## Bi7O20P4 in P-1
r2SCAN results
number of electrons in occupied 6s states per Bi atom: 1.8
Bi 6s-band center vs. VBM (occupied states): -10.63 eV
number of electrons in occupied 6p states per Bi atom: 1.3
Bi 6p-band center vs. VBM (occupied states): -6.12 eV
number of electrons in occupied 3p states per P atom: 1.0
P 3p-band center vs. VBM (occupied states): -7.83 eV